First-principles data

| Crystal | Space group | System | Functional | Result |
|---|---|---|---|---|
| Pb4SSe2Te | R3m | - | r2SCAN+SOC | ΔE<sub>f</sub> -0.37 eV per atom |
| CaLiPb | I4/mmm | - | HSE06 | computed band-gap energy 0.00 eV |
| PbSnSSe | R3m | +1.6% uniaxial strain along [1-100] | r²SCAN | lattice parameter a 4.285 angstrom; lattice parameter c 41.52 angstrom; ρ<sub>calc</sub> 6.653 g/cm³; mean nearest-neighbour (NN) spacing 2.869 angstrom; minimum first-shell distance around S 2.802 angstrom; distance from S to its farthest first-shell neighbor 3.148 angstrom |
| POFCl2 | P21/c | at 8 GPa | r2SCAN+D3(BJ) | lowest zone-center optical phonon frequency (negative if imaginary) 78.24 cm^-1 |